{"formula": "N-Si2Ga dangling bond near the polar GaN/Si₃N₄ interfaces", "case": "a-Si₃N₄/GaN(0001) Ga-face, interface 1, 1.4 Å into the a-Si₃N₄", "xc": "r²SCAN", "remark": "one site in one model; the glass itself may hold the carrier; the carrier is trapped on other atoms nearby; the same calculation in HSE06 missed its lab check", "Fermi level position above the GaN VBM where the stable charge state changes between 0 and -1 [eV]": 0.85}
{"formula": "In-Ga-Zn oxide (amorphous, 3:2:1 metal atomic ratio)", "case": "O atom (bonded to 3 In and 1 Zn; 3.16 Å from the defect) at interstitial H (charge -1; as H on metal; nearest metals In at 1.8 Å, Zn at 2.1 Å, Ga at 2.7 Å, Zn at 3.1 Å and Ga at 3.5 Å)", "xc": "r²SCAN", "remark": "not checked against measurements; a learned potential made the glass; usually not the lowest form at this charge; without the cell's charged background, about 0.2 eV higher per unit of positive charge; with the core hole its sign may differ", "initial-state O 1s core-level binding energy shift relative to the O average in the defect-free film [eV]": -0.33, "defect-induced initial-state shift in the O 1s binding energy of the same atom [eV]": -0.08}
{"formula": "Ta-doped α-Ga₂O₃ (space group R-3c), 1.56% Ta on the Ga sublattice, 6.5×10²⁰ cm⁻³", "case": "neutral dopants repeated periodically, r2SCAN lattice constants of the undoped host, site symmetry 1, SOC neglected", "xc": "TASK on r2SCAN geometries", "remark": "not checked against measurements; another form is close in energy, and other methods may prefer it; dopant states pin the Fermi level, so the carrier count is an estimate", "calculated mean energy of the majority-spin in-gap impurity band above the valence band maximum [eV]": 4.31, "calculated onset of the in-gap majority-spin impurity band (VBM set to zero) [eV]": 4.31, "calculated top of the majority-spin in-gap impurity band relative to the VBM [eV]": 4.31, "occupation of the spin-up (majority) impurity band in the bandgap [%]": 100, "Ta character of the majority-spin in-gap impurity band [%]": 78, "weight on the first coordination shell of Ta of the majority-spin impurity band (IB) within the bandgap [%]": 12}
{"formula": "HZO", "sg": "Pc, #7", "case": "gallium–vacancy complex (Ga_Hf–v_O), polar orthorhombic phase, Hf and Zr in alternate (001) planes, charge -2, spin 1/2, on the O site with 2 Hf and 1 Zr at a mean 2.11 Å, about C1 symmetry, nucleus: Zr with 7 O at 2.05 to 2.30 Å, with the most spin", "xc": "DD-PBE0 on HSE06 geometries", "remark": "hardly checked against measurements for such a metal; the orbital term is left out, and may be large; the isotropic part lacks core polarization", "axial hyperfine parameter b of ⁹¹Zr (defined by A∥ = a + 2b) [MHz]": -12.5}
{"formula": "free-standing wurtzite (P6_3mc) ZnO(0001) slab with 6 cation layers", "case": "cell: 2×2, cell area: 36 Å², adsorbates per cell: 4 × (Cl⁻ on positive face + H⁺ on negative face)", "xc": "r2SCAN+rVV10", "remark": "not checked against measurements; includes the effect of the field from its faces' net charge", "half the slab's total excess 2D stress along the 6.46 Å lattice vector (tensile positive) [N/m]": 1.61, "surface excess stress per side of the slab, at right angles to the 6.46 Å cell axis (negative if compressive) [N/m]": 1.74, "absolute in-plane excess shear stress per surface parallel to the 6.46 Å cell edge [N/m]": 0.11}
{"formula": "yttrium interstitial in amorphous AlN", "case": "q = +1, ensemble mean over amorphous models, lowest-energy site in each", "xc": "r²SCAN", "remark": "a learned potential made the glass", "total spin moment of the cell [μ_B]": 0.0}
{"formula": "low-density a-SiO₂", "case": "one CO2 molecule, bottleneck of one cell, d(center–nearest atom) = 2.91 Å in the unperturbed host, guest–host d_min = 2.93 Å for O···O", "xc": "rev-vdW-DF2 on r2SCAN+rVV10 geometries", "remark": "not checked against measurements; the glass is a bond-switching model; one of the path's saddles is unconfirmed, so the barrier may be too low; the top is approximate, as no saddle converged", "permeation barrier (highest point on the lowest-barrier path through the glass, relative to the free gas) [eV]": -0.24, "bottleneck energy of the easiest diffusion path through the glass, relative to the most stable site [eV]": 0.13}
{"formula": "tantalum(V) nitride", "sg": "Cmcm, #63", "case": "palladium at an interstitial site", "xc": "r2SCAN with HSE06 band edges", "remark": "a lower state may be missing; less sure for a partly filled d or f shell", "transition level ε(2+/0) measured from the VBM [eV]": 1.32, "transition level ε(2+/0) measured down from the CBM [eV]": 0.95}
{"formula": "bare (001) surface of monoclinic HfO₂", "case": "O atom (bonded to C and Si, and to 2 Hf of the surface) of intact adsorbed Si(OEt)4, surface concentration Γ = 0.95 nm⁻²", "xc": "PBEsol ΔSCF on r2SCAN+rVV10 geometries", "remark": "its lab check passed, but had no case like this; the surface is metastable, as it has a lower form; partly dissociated, with a bond stretched by over 18%; at best metastable, as a reacted form is lower", "E_B(O 1s) (adsorbate-free surface E_vac = 0, calibrated to one experimental line) [eV]": 537.72, "O 1s binding energy shift relative to the substrate peak [eV]": 1.54}
{"formula": "adsorbed CH₃OH on Ru(101̄5) with preadsorbed CO at 8.9 per nm²", "case": "in-plane cell area 1.35 nm²", "xc": "rev-vdW-DF2", "remark": "the search may have missed a lower arrangement of the layer", "net charge of the adsorbed species by Bader analysis [e]": 0.16, "change in work function due to adsorption [eV]": -0.62, "highest harmonic wavenumber of the adsorbate [cm^-1]": 3295}
{"formula": "gaseous ReBr4", "case": "name: rhenium tetrabromide", "xc": "binary-encounter-Bethe (BEB) theory on G0W0 levels//ωB97X-D3(BJ)", "remark": "not checked against measurements", "electron-impact TICS at 70 eV [Å²]": 22.6, "electron-impact TICS at 100 eV [Å²]": 21.2, "electron-impact TICS at 200 eV [Å²]": 15.9, "electron-impact TICS at 500 eV [Å²]": 8.99, "electron-impact TICS at 1000 eV [Å²]": 5.36}
{"formula": "amorphous InGaO_x (In/Ga = 1/2)", "case": "Ga atom (with a share of the trapped electrons; neighbours O at 1.84, 1.95 and 2.05 Å; nearest metal Ga at 2.63 Å; 1.49 Å from the defect) at an O vacancy (charge 0; the missing O was bonded to 3 Ga; nearest metals Ga at 1.5 Å, Ga at 1.5 Å, Ga at 2.4 Å, Ga at 3.0 Å and Ga at 3.0 Å)", "xc": "r²SCAN", "remark": "not checked against measurements; a learned potential made the glass; with the core hole its sign may differ", "initial-state Ga 1s core-level binding energy shift relative to the Ga average in the defect-free film [eV]": 0.35, "defect-induced initial-state shift in the Ga 1s binding energy of the same atom [eV]": 0.24}